According to r2SCAN+U, BFe2GaO5 [Pbam, orthorhombic] has an elastic shear modulus of 59.6 GPa and an E-modulus of 161 GPa.
According to r2SCAN+DMFT at 600 K with a fixed double counting, kagome iron monostannide has a minimum of the magnetic-ion character at the VBM and at the CBM (DMFT, 0 if gapless or if the gap is set by a wide band) of 0.00 % and a mean long-time local moment on iron in dynamical mean-field theory of 1.53 Bohr magnetons.
At the r2SCAN level, half-Heusler AlGeLi shows a magnetization M of 0.0 μ_B/atom.
According to r2SCAN, the (0001) surface of V2ZnC [P63/mmc] has a surface energy per unit area of 1.9 J/m2.
At the r2SCAN level, the (110) surface of Cu2Sc [I4/mmm, tetragonal] shows a work function Φ of 3.9 eV.
At the r2SCAN level, TaN [P-62m] shows an elastic shear modulus of 199 GPa and an E-modulus of 497 GPa. When TaN (P-62m) is measured, the Young's modulus is 575.65 GPa (ε, 293 K).
At the PBEsol level, CdLaNi [Cmcm, orthorhombic] shows a magnetization M of 0.0 μ_B/atom.
At the r2SCAN level, Ag2HgS3SeSn [Cm, monoclinic] shows an E_form of -0.3 eV per atom.